DFT results

Within DFT (PBEsol), Ag2BiSb (space group Pmma) (1 + 1 superlattice) is found to have a density of states within about 0.4 eV of the Fermi level of 0.425 states/eV per atom.
1T-tantalum(IV) selenide was studied in BEEF-vdW, where its density of states within about 0.4 eV of the Fermi level equals 0.500 states/eV per atom, its shear modulus (Hill average) equals 16.67 GPa, its Young's modulus (Hill average) equals 39.03 GPa, its elastic constant C11 equals 115.7 GPa, its elastic constant C12 equals 17.97 GPa and its elastic constant C13 equals 0.10 GPa.
L12 Pt3Ga was studied in optPBE-vdW, where its density of states within about 0.4 eV of the Fermi level equals 0.600 states/eV per atom.
Within LAK, LuScSe4 (space group P4mm) (1 + 1 superlattice) is found to have a density of states within about 0.4 eV of the Fermi level of 0.146 states/eV per atom.
Within DFT (r2SCAN), TaFe2Pt (space group P4/mmm) is found to have a density of states within about 0.4 eV of the Fermi level of 0.520 states/eV per atom, a spin polarisation near the Fermi level of -75.70 % and a largest spin moment on one atom of 2.009 μB.
Within DFT (LDA), AlGaTe2 (space group P4/nmm) (2 + 2 superlattice) is found to have a density of states within about 0.4 eV of the Fermi level of 0.412 states/eV per atom.
Within DFT (PBEsol), PdRhAl4 (space group P4/nmm) (2 + 2 superlattice) is found to have a density of states within about 0.4 eV of the Fermi level of 0.421 states/eV per atom.
HfTiC (space group R-3m) (2 + 2 superlattice) was studied in DFT (r2SCAN), where its density of states within about 0.4 eV of the Fermi level equals 0.444 states/eV per atom.
Ru3P2 (space group P-3m1) was studied in hybrid DFT (HSE06), where its density of states within about 0.4 eV of the Fermi level equals 0.360 states/eV per atom.
Within SOGGA, IrGe (space group P63/mmc) is found to have a density of states within about 0.4 eV of the Fermi level of 0.361 states/eV per atom.
Within DFT (r2SCAN), Ce2CuAgO2S2 (space group P-4m2) (1 + 1 superlattice) is found to have a density of states within about 0.4 eV of the Fermi level of 0.708 states/eV per atom, a spin polarisation near the Fermi level of 94.92 % and a largest spin moment on one atom of 0.907 μB.
NiIrGe2 (space group P21/c) (2 + 2 superlattice) was studied in DFT (r2SCAN), where its density of states within about 0.4 eV of the Fermi level equals 0.305 states/eV per atom.
half-Heusler YbPtSb was studied in MGGAC, where its density of states within about 0.4 eV of the Fermi level equals 0.646 states/eV per atom.
Within DFT (PBEsol), Fe2CuCo2NiGa2 (space group P-4m2) is found to have a density of states within about 0.4 eV of the Fermi level of 0.725 states/eV per atom, a spin polarisation near the Fermi level of -43.32 % and a largest spin moment on one atom of 2.549 μB.
NbNi (space group P4/mmm) was studied in WC, where its density of states within about 0.4 eV of the Fermi level equals 0.901 states/eV per atom.
Within LDA (VWN), NbVFe (space group P4/mmm) (1 + 1 superlattice) is found to have a density of states within about 0.4 eV of the Fermi level of 1.084 states/eV per atom, a spin polarisation near the Fermi level of 18.92 % and a largest spin moment on one atom of 0.902 μB.